Calculated properties

- Pd2MnGa (space group I4/mmm), double counting: fixed, kelvin: 600: r2SCAN+DMFT at 600 K with a fixed double counting, paramagnetic DMFT bandgap E<sub>g</sub> in the PM phase 0.0 eV, largest long-lived local moment along one axis in paramagnetic DMFT 3.88 μB, maximum root-mean-square z component of the instantaneous local moment in DMFT 3.98 μB
- BiMo2O7 (space group P-1): r2SCAN+rVV10 E<sub>f</sub> -1.88 eV atom⁻¹
- SnGaV<sub>2</sub> (space group Cmmm, No. 65): r²SCAN E<sub>f</sub> -0.10 eV atom⁻¹
- AlMgPO (space group I-4m2, No. 119): r2SCAN+rVV10 crystal density 2.65 g/cm³, energy above the lowest-energy combination of other phases 221 meV atom⁻¹, E<sub>coh</sub> 4.65 eV atom⁻¹
- Ga<sub>5</sub>CoFe<sub>2</sub> (space group P4/mmm, No. 123): r²SCAN net spin moment 0.38 Bohr magnetons per atom
- CdHgMg<sub>2</sub>Te<sub>4</sub>(010) slab (space group Pmn2<sub>1</sub>, No. 31): r2SCAN+rVV10 E<sub>vac</sub> − E<sub>VBM</sub> 5.85 eV
- GaInGe<sub>2</sub>Te (space group R3m, No. 160): r2SCAN+rVV10 volume per atom 25.9 Å³/atom
- SnMgLa<sub>2</sub>Te<sub>6</sub> (space group Pmm2, No. 25): r2SCAN+rVV10 E<sub>f</sub> -1.23 eV atom⁻¹